We ran DFT-r2SCAN on ZnAuNi [Cm, No. 8] and found that its Drude plasma energy ħΩ_p is 5.67 eV, its rms band velocity at the Fermi level is 7.57 ×10⁵ m/s, its interconnect figure of merit ρλ is 11.9 ×10⁻¹⁶ Ω m², its lowest plasma frequency ωp is 4.06 eV, its largest intraband plasma frequency is 7.02 eV and its electrical resistivity times electron mean free path (ρ·λ) for transport along the best axis is 7.92 ×10⁻¹⁶ Ω m². When AuPd3La2Sb4 [P-4m2, No. 115] is calculated with DFT-r2SCAN, the unscreened intraband plasma energy is 3.44 eV, the lowest principal unscreened plasma frequency is 2.95 eV, the energy of the lowest-lying plasmon is 13.22 eV, the solar absorptivity of the opaque material is 44 %, the luminous transmittance of a 10 nm thick film is 25 % and the hyperbolic window width is 0.00 eV. When Co3Zr2Ge4 [Cmce, No. 64] is calculated with DFT-r2SCAN, the 4d-projected electron count per Zr site in the occupied bands is 3.2, the zirconium 4d band centre (filled states only, Fermi level at zero) is -2.67 eV, the 3d-projected electron count per Co site in the occupied bands is 8.0, the cobalt 3d band centre (filled states only, Fermi level at zero) is -1.90 eV, the 4s-projected electron count per Ge site in the occupied bands is 1.4 and the germanium 4s band centre (filled states only, Fermi level at zero) is -9.39 eV. When BiNa2Rb [Pmmn, No. 59] is calculated with DFT-HSE06, the calculated Eg is 0.30 eV. When Sc3NiPt2In3 [P-62m] is calculated with DFT-r2SCAN, the formation energy from the elements is -0.90 eV/atom. We ran DFT-r2SCAN on CuPd4Nb [C2/m, No. 12] and found that its mean imaginary dielectric constant ε₂ due to interband transitions at wavelengths of 800 to 2500 nm is 36. We ran DFT-r2SCAN on ScNi4 [C2/m] and found that its magnetization M is 0.23 μB/atom. When AgBaAsS4 [I-4, No. 82] is calculated with r2SCAN+rVV10 shifted to the HSE06 gap, the calculated offset of the absorption onset above the band gap is 0.05 eV, the lowest photon energy with direct absorption coefficient α_dir ≥ 10 μm⁻¹ is 2.78 eV, the direct contribution to the absorption coefficient at 589 nm is 0.00 per μm and the η_max of an ideal 0.5 μm thick solar cell (direct transitions only) is 9.3 %.